Computed values

Q: What does DFT-r2SCAN give for the recoil ejection of GaCl from the surface of HCl-dosed clean amorphous InGaZnO4, 7.7 HCl/nm² (kick along the outward normal to the group GaCl as a whole with ligands that it shared with its neighbours, which has 3 Ga-O, 1 Ga-Cl and 1 Cl-Zn bonds to the surface and whose Ga lies 4.11 Å below the highest atom, 1.16 nm² cell at 0 K) (remark: a learned potential made the glass)?
A: The mean length of its Ga-O bonds to the surface (before the kick) is 1.90 Å, the length of its Ga-Cl bond to the surface (before the kick) is 2.36 Å, the length of its Cl-Zn bond to the surface (before the kick) is 2.58 Å, the Ga-Cl bond length within the group (before the kick) is 2.26 Å, the total Bader charge of the group (before the kick) is 1.19 e and the Bader charge of the kicked Ga (before the kick) is 1.82 e.